Computed values

According to harmonic transition-state theory on optB88-vdW//rev-vdW-DF2, the reaction Si(CH3)(OC(CF3)(CHC(CF3)(O)))* → hfac* + SiCH3* on Ru(0001) (hfac: hexafluoroacetylacetonate) (remark: the same calculation in rev-vdW-DF2 missed its lab check on barriers) has a lg(k_fwd/s⁻¹) at 200 °C of 9.7, a lg(k_fwd/s⁻¹) at 300 °C of 10.3, a lg(k_fwd/s⁻¹) at 400 °C of 10.6 and a log10(k_rev/s⁻¹) at 300 °C, per site at unit coverages of 10.0.
According to harmonic transition-state theory on RPBE//rev-vdW-DF2, the reaction hfac* + NH3* → Hhfac* + NH2* on Ir(111) (Hhfac: hexafluoroacetylacetone (enol), hfac: hexafluoroacetylacetonate) (remark: a lower minimum lies just before the saddle) has a log10 of the forward rate constant in s⁻¹ at 200 °C, per site at unit coverages of 3.9, a log10 of the forward rate constant in s⁻¹ at 300 °C, per site at unit coverages of 5.3 and a log10 of the forward rate constant in s⁻¹ at 400 °C, per site at unit coverages of 6.3.
According to harmonic transition-state theory on RPBE//rev-vdW-DF2, the surface reaction RhF6(ads) + BH2(ads) → RhF5(ads) + BH2F(ads) on Rh(111) (remark: further bonds break past the saddle) has a log10 of the forward rate constant in s⁻¹ at 200 °C, per site at unit coverages of 7.9, a log10 of the forward rate constant in s⁻¹ at 300 °C, per site at unit coverages of 8.8, a log10 of the forward rate constant in s⁻¹ at 400 °C, per site at unit coverages of 9.4 and a log10(k_rev/s⁻¹) at 300 °C, per site at unit coverages of 1.5.
According to harmonic transition-state theory on RPBE//rev-vdW-DF2, the formation of cyclo[CH2CH2CH2CH2CH]* and H* from cyclo[CH2CH2CH2CH2CH2]* on the Si termination of IrSi(011) (lattice constants b < a < c) (remark: the reactant is unbound in this method, so this means little) has a lg(k_fwd/s⁻¹) at 200 °C of 1.3, a lg(k_fwd/s⁻¹) at 300 °C of 3.2 and a lg(k_fwd/s⁻¹) at 400 °C of 4.5.
According to harmonic transition-state theory on r2SCAN+rVV10//rev-vdW-DF2, the reaction CH2CCHCCH2* + O* → CH2CCHCCH* + OH* on the Mo(111) surface (remark: the same calculation in rev-vdW-DF2 missed its lab check on barriers) has a log10 of the forward rate constant in s⁻¹ at 200 °C, per site at unit coverages of 2.0, a log10 of the forward rate constant in s⁻¹ at 300 °C, per site at unit coverages of 4.0, a log10 of the forward rate constant in s⁻¹ at 400 °C, per site at unit coverages of 5.4 and a log10(k_rev/s⁻¹) at 300 °C, per site at unit coverages of 5.1.
According to harmonic transition-state theory on rev-vdW-DF2, CH2OH* dissociation to CHOH* + H* on the CoSi(100) surface exposing both Co and Si (remark: this method missed its lab check on barriers) has a lg(k_fwd/s⁻¹) at 200 °C of 9.6, a lg(k_fwd/s⁻¹) at 300 °C of 10.3, a lg(k_fwd/s⁻¹) at 400 °C of 10.7 and a log10(k_rev/s⁻¹) at 300 °C, per site at unit coverages of 11.2.
According to harmonic transition-state theory on rev-vdW-DF2, the breakup of surface-bound CCHCHCHC into adsorbed CHCHCHC and a C adatom on the ruthenium/silicon-terminated (110) face of RuSi with the CsCl crystal structure (remark: this method missed its lab check on barriers) has a lg(k_fwd/s⁻¹) at 200 °C of -4.5, a lg(k_fwd/s⁻¹) at 300 °C of -1.4, a lg(k_fwd/s⁻¹) at 400 °C of 0.7 and a log10(k_rev/s⁻¹) at 300 °C, per site at unit coverages of 5.0.
According to harmonic transition-state theory on r2SCAN+rVV10//rev-vdW-DF2, dissociation of adsorbed SiHI3 into SiHI2* and I* on Si-terminated NbSi2(10-12) (remark: the same calculation in rev-vdW-DF2 missed its lab check on barriers; an adsorbate has partly split; the barrier may be too low, as DFT didn't follow the whole path) has a lg(k_fwd/s⁻¹) at 200 °C of 12.2, a lg(k_fwd/s⁻¹) at 300 °C of 12.3 and a lg(k_fwd/s⁻¹) at 400 °C of 12.3.
According to harmonic transition-state theory on r2SCAN+rVV10//rev-vdW-DF2, the surface step cyclo[C(CH2CH3)(SiI3)CHCHCHCH]* → cyclo[C(CH2CH3)(SiI2)CHCHCHCH]* + I* on the Ni-terminated δ-Ni2Si(100) surface, axes b < a < c (remark: the same calculation in rev-vdW-DF2 missed its lab check on barriers) has a lg(k_fwd/s⁻¹) at 200 °C of 7.8, a lg(k_fwd/s⁻¹) at 300 °C of 8.5, a lg(k_fwd/s⁻¹) at 400 °C of 9.1, a log10(k_rev/s⁻¹) at 300 °C, per site at unit coverages of -16.2 and a log10 of the reactive uptake coefficient per gas-surface collision at T = 300 °C of 0.0.
At the harmonic transition-state theory on optB88-vdW//rev-vdW-DF2 level, the reaction chain-C6* → 2 CCC* on Al-terminated θ-CuAl2(001) (chain-C6: a chain of bare carbon atoms) (remark: the same calculation in rev-vdW-DF2 missed its lab check on barriers; a much lower path may exist) shows a lg(k_fwd/s⁻¹) at 200 °C of -3.9, a lg(k_fwd/s⁻¹) at 300 °C of -1.1 and a lg(k_fwd/s⁻¹) at 400 °C of 0.9.
According to harmonic transition-state theory on r2SCAN+rVV10//rev-vdW-DF2, the reaction CH3N(CH)CH2* → CH3NCH* + CH2* on Cu(111) (remark: the same calculation in rev-vdW-DF2 missed its lab check on barriers) has a lg(k_fwd/s⁻¹) at 200 °C of 0.8, a lg(k_fwd/s⁻¹) at 300 °C of 3.0, a lg(k_fwd/s⁻¹) at 400 °C of 4.5 and a log10(k_rev/s⁻¹) at 300 °C, per site at unit coverages of 3.7.
At the harmonic transition-state theory on rev-vdW-DF2 level, the reaction NiCl2* + H* → NiCl* + HCl* on Ni/Si-terminated NiSi(111) (remark: this method missed its lab check on barriers; the saddle is only one stage's, and another may be higher; a lower minimum lies just before the saddle; DFT didn't follow the whole path) shows a log10 of the forward rate constant in s⁻¹ at 200 °C, per site at unit coverages of 1.5, a log10 of the forward rate constant in s⁻¹ at 300 °C, per site at unit coverages of 3.6 and a log10 of the forward rate constant in s⁻¹ at 400 °C, per site at unit coverages of 5.0.
At the harmonic transition-state theory on rev-vdW-DF2 level, the reaction SiH2OCH3* → SiHOCH3* + H* on Si-terminated ZrSi2(021) (axes c < a < b) (remark: this method missed its lab check on barriers) shows a lg(k_fwd/s⁻¹) at 200 °C of 7.7, a lg(k_fwd/s⁻¹) at 300 °C of 8.5, a lg(k_fwd/s⁻¹) at 400 °C of 9.1 and a log10(k_rev/s⁻¹) at 300 °C, per site at unit coverages of 8.0.
According to harmonic transition-state theory on r2SCAN+rVV10//rev-vdW-DF2, the reaction Ti(CH3NCH2)(N(CH3)2)2(Cp)* → Ti(N(CH3)2)2(Cp)* + CH3NCH2* on Al-terminated γ-TiAl(110) (remark: the same calculation in rev-vdW-DF2 missed its lab check on barriers; the energy of spin polarization is rev-vdW-DF2's; the program warned about an electronic state; may be too high, as its change with spin is borrowed; the slab's lower magnetic state isn't used) has a lg(k_fwd/s⁻¹) at 200 °C of 7.3, a lg(k_fwd/s⁻¹) at 300 °C of 8.1, a lg(k_fwd/s⁻¹) at 400 °C of 8.6 and a log10(k_rev/s⁻¹) at 300 °C, per site at unit coverages of -3.7.
At the harmonic transition-state theory on optB88-vdW//rev-vdW-DF2 level, the reaction Al(EtCp)Cl* → Al(EtCp)* + Cl* on Al-terminated RuAl(100) (remark: the same calculation in rev-vdW-DF2 missed its lab check on barriers) shows a lg(k_fwd/s⁻¹) at 200 °C of 9.0, a lg(k_fwd/s⁻¹) at 300 °C of 9.7 and a lg(k_fwd/s⁻¹) at 400 °C of 10.1.
At the harmonic transition-state theory on r2SCAN+rVV10//rev-vdW-DF2 level, the dissociation step c-CH(SiH2)CHCHCHCH(ad) → c-C5H5(ad) + SiH2(ad) on the Si-terminated (011) face of MnP-structured RhSi (axis convention b < a < c) (remark: the same calculation in rev-vdW-DF2 missed its lab check on barriers) shows a lg(k_fwd/s⁻¹) at 200 °C of 4.8, a lg(k_fwd/s⁻¹) at 300 °C of 6.4, a lg(k_fwd/s⁻¹) at 400 °C of 7.6 and a log10(k_rev/s⁻¹) at 300 °C, per site at unit coverages of 10.7.
At the harmonic transition-state theory on rev-vdW-DF2 level, the reaction SiCH3* → CH3* + Si* on W(110) (remark: this method missed its lab check on barriers) shows a lg(k_fwd/s⁻¹) at 200 °C of 0.1, a lg(k_fwd/s⁻¹) at 300 °C of 2.2, a lg(k_fwd/s⁻¹) at 400 °C of 3.6 and a log10(k_rev/s⁻¹) at 300 °C, per site at unit coverages of 2.8.
At the harmonic transition-state theory on r2SCAN+rVV10//rev-vdW-DF2 level, the reaction CNH* → CN* + H* on Al/Co-terminated CoAl(110) (remark: the same calculation in rev-vdW-DF2 missed its lab check on barriers; the slab's lower magnetic state isn't used) shows a lg(k_fwd/s⁻¹) at 200 °C of 7.5, a lg(k_fwd/s⁻¹) at 300 °C of 8.5, a lg(k_fwd/s⁻¹) at 400 °C of 9.3 and a log10(k_rev/s⁻¹) at 300 °C, per site at unit coverages of 3.0.
At the harmonic transition-state theory on r2SCAN+rVV10//rev-vdW-DF2 level, CH3N(C)CH2CH2N(CH2)CH3* dissociation to CH3N(C)CH2CH2N(CH)CH3* + H* on the NiAl(110) surface exposing both Al and Ni (remark: the same calculation in rev-vdW-DF2 missed its lab check on barriers) shows a lg(k_fwd/s⁻¹) at 200 °C of 6.3, a lg(k_fwd/s⁻¹) at 300 °C of 7.5, a lg(k_fwd/s⁻¹) at 400 °C of 8.2 and a log10(k_rev/s⁻¹) at 300 °C, per site at unit coverages of 6.7.
According to harmonic transition-state theory on RPBE//rev-vdW-DF2, the reaction SiBr2I2* → SiBrI2* + Br* on Si-terminated C54-TiSi2(111) (remark: the path may rise further; only an estimate, as no saddle converged; further bonds break past the saddle; the reactant is unbound in this method, so this means little) has a lg(k_fwd/s⁻¹) at 200 °C of 7.9, a lg(k_fwd/s⁻¹) at 300 °C of 8.8 and a lg(k_fwd/s⁻¹) at 400 °C of 9.4.
According to harmonic transition-state theory on rev-vdW-DF2, the reaction Mo((CH3)3CN)(N(CH3)2)* → Mo(N(CH3)2)* + (CH3)3CN* on Si-terminated hexagonal MoSi2(10-11) (remark: this method missed its lab check on barriers; the saddle has no imaginary mode on a rigid slab) has a lg(k_fwd/s⁻¹) at 200 °C of 11.6, a lg(k_fwd/s⁻¹) at 300 °C of 12.1, a lg(k_fwd/s⁻¹) at 400 °C of 12.5 and a log10(k_rev/s⁻¹) at 300 °C, per site at unit coverages of 7.1.
According to harmonic transition-state theory on r2SCAN+rVV10//rev-vdW-DF2, dissociation of adsorbed AlH(CH3)I into Al(CH3)I* and H* on Al-terminated Al3Ta(110) (remark: the same calculation in rev-vdW-DF2 missed its lab check on barriers) has a lg(k_fwd/s⁻¹) at 200 °C of 6.4, a lg(k_fwd/s⁻¹) at 300 °C of 7.7, a lg(k_fwd/s⁻¹) at 400 °C of 8.6 and a log10 of the reactive uptake coefficient per gas-surface collision at T = 300 °C of 0.0.
According to harmonic transition-state theory on optB88-vdW//rev-vdW-DF2, the elementary step CHCC* + * → CH* + C2* on Si-terminated NiSi2(111) (remark: the same calculation in rev-vdW-DF2 missed its lab check on barriers; the surface itself rearranges; a much lower path may exist) has a lg(k_fwd/s⁻¹) at 200 °C of -6.7, a lg(k_fwd/s⁻¹) at 300 °C of -3.3, a lg(k_fwd/s⁻¹) at 400 °C of -0.9 and a log10(k_rev/s⁻¹) at 300 °C, per site at unit coverages of 4.6.
At the harmonic transition-state theory on optB88-vdW//rev-vdW-DF2 level, dissociation of adsorbed CCCC into 2 adsorbed C2 on the Si-terminated Mo3Si(110) surface (remark: the same calculation in rev-vdW-DF2 missed its lab check on barriers) shows a lg(k_fwd/s⁻¹) at 200 °C of 3.1, a lg(k_fwd/s⁻¹) at 300 °C of 4.9, a lg(k_fwd/s⁻¹) at 400 °C of 6.2 and a log10(k_rev/s⁻¹) at 300 °C, per site at unit coverages of 2.5.
At the harmonic transition-state theory on rev-vdW-DF2 level, TiF4* + AlCl2* → AlCl2F* + TiF3* on Al3Ti(110) (Al termination) (remark: this method missed its lab check on barriers) shows a log10 of the forward rate constant in s⁻¹ at 200 °C, per site at unit coverages of 6.5, a log10 of the forward rate constant in s⁻¹ at 300 °C, per site at unit coverages of 7.6, a log10 of the forward rate constant in s⁻¹ at 400 °C, per site at unit coverages of 8.4 and a log10(k_rev/s⁻¹) at 300 °C, per site at unit coverages of 11.1.
According to harmonic transition-state theory on r2SCAN+rVV10//rev-vdW-DF2, the reaction Al(N(CH3)2)2Cl* → Al(N(CH3)2)Cl* + N(CH3)2* on Al/Sc-terminated Al3Sc(111) (remark: the same calculation in rev-vdW-DF2 missed its lab check on barriers) has a lg(k_fwd/s⁻¹) at 200 °C of 6.2, a lg(k_fwd/s⁻¹) at 300 °C of 7.4, a lg(k_fwd/s⁻¹) at 400 °C of 8.3, a log10(k_rev/s⁻¹) at 300 °C, per site at unit coverages of 7.6 and a log10 of the reactive uptake coefficient per gas-surface collision at T = 300 °C of 0.0.
According to harmonic transition-state theory on optB88-vdW//rev-vdW-DF2, the reaction Ti(CH3)(NH3)Cp2* → Ti(CH3)(NH2)Cp2* + H* on N/Ti-terminated TiN(100) (remark: the same calculation in rev-vdW-DF2 missed its lab check on barriers) has a lg(k_fwd/s⁻¹) at 200 °C of 7.5, a lg(k_fwd/s⁻¹) at 300 °C of 8.4, a lg(k_fwd/s⁻¹) at 400 °C of 9.0 and a log10(k_rev/s⁻¹) at 300 °C, per site at unit coverages of 4.6.
According to harmonic transition-state theory on rev-vdW-DF2, C2H4(ads) → 2 CH2(ads) on PtSi(011) (Si termination, cell axes b < a < c) (remark: this method missed its lab check on barriers) has a lg(k_fwd/s⁻¹) at 200 °C of -8.9, a lg(k_fwd/s⁻¹) at 300 °C of -4.7, a lg(k_fwd/s⁻¹) at 400 °C of -1.8, a log10(k_rev/s⁻¹) at 300 °C, per site at unit coverages of 6.1 and a log10 of the reactive uptake coefficient per gas-surface collision at T = 300 °C of -6.7.
At the harmonic transition-state theory on r2SCAN+rVV10//rev-vdW-DF2 level, the reaction COH* → CO* + H* on Si-terminated tetragonal WSi2(112) (remark: the same calculation in rev-vdW-DF2 missed its lab check on barriers) shows a lg(k_fwd/s⁻¹) at 200 °C of 5.2, a lg(k_fwd/s⁻¹) at 300 °C of 6.5 and a lg(k_fwd/s⁻¹) at 400 °C of 7.5.
According to harmonic transition-state theory on r2SCAN+rVV10//rev-vdW-DF2, the reaction CO* → C* + O* on Si-terminated CoSi2(111) precovered with 16.1 Si per nm² (lateral cell area: 1.12 nm²) (remark: the same calculation in rev-vdW-DF2 missed its lab check on clean surfaces' barriers) has a lg(k_fwd/s⁻¹) at 200 °C of -5.6, a lg(k_fwd/s⁻¹) at 300 °C of -2.6, a lg(k_fwd/s⁻¹) at 400 °C of -0.5 and a log10 of the reactive uptake coefficient per gas-surface collision at T = 300 °C of -15.6.
According to harmonic transition-state theory on rev-vdW-DF2, Mo(NH2)(HF)F2_ads → Mo(NH2)F2_ads + HF_ads on Mo2N(001) (β phase, Mo/N surface termination) (remark: this method missed its lab check on barriers) has a lg(k_fwd/s⁻¹) at 200 °C of 10.8, a lg(k_fwd/s⁻¹) at 300 °C of 11.1, a lg(k_fwd/s⁻¹) at 400 °C of 11.4 and a log10(k_rev/s⁻¹) at 300 °C, per site at unit coverages of 9.1.
According to harmonic transition-state theory on rev-vdW-DF2, the reaction Si(CH3)3* → Si(CH3)2* + CH3* on Ni(111) (remark: this method missed its lab check on barriers) has a lg(k_fwd/s⁻¹) at 200 °C of 8.8, a lg(k_fwd/s⁻¹) at 300 °C of 9.4, a lg(k_fwd/s⁻¹) at 400 °C of 9.7 and a log10(k_rev/s⁻¹) at 300 °C, per site at unit coverages of 7.2.